First-principles data

Ba3Nb4O12 (Im-3m), neutral Nb vacancy, 38-atom cell by DFT-r2SCAN -> density of states N(E) averaged over approximately E<sub>F</sub> ± 0.4 eV 0.237 states/eV per atom
YSi<sub>3</sub> (I4/mmm), gadolinium-on-yttrium substitution (site 1 of 2), substituted fraction x = 1/8 by DFT-r2SCAN -> density of states N(E) averaged over approximately E<sub>F</sub> ± 0.4 eV 0.337 states/eV per atom, spin polarisation of the electronic states near the Fermi level -0.72 %, M<sub>tot</sub> per cell 6.916 μB, maximum local spin moment 7.035 μB
Nb<sub>2</sub>SiC (P6<sub>3</sub>/mmc) by DFT-PBEsol -> density of states N(E) averaged over approximately E<sub>F</sub> ± 0.4 eV 0.387 states/eV per atom
CaYSe<sub>2</sub> (P4/mmm) by HISS -> density of states N(E) averaged over approximately E<sub>F</sub> ± 0.4 eV 0.259 states/eV per atom, G<sub>VRH</sub> 44.81 GPa, Hill-averaged Young's modulus 110.7 GPa, elastic stiffness coefficient c<sub>11</sub> 124.7 GPa, elastic stiffness coefficient c<sub>12</sub> 66.84 GPa, elastic stiffness coefficient c<sub>13</sub> 19.97 GPa